Within r²SCAN+rVV10 shifted to the HSE06 gap, TiBa2Se5 [P21/c] is found to have a theoretical offset of the absorption onset above the band gap of 0.03 eV, a direct optical absorption onset E_onset at 10 μm⁻¹ of 2.40 eV, a direct optical absorption coefficient α at λ = 589 nm of 0.00 per μm and a photovoltaic efficiency limit of a 0.5 μm film from direct optical transitions of 15.6 %.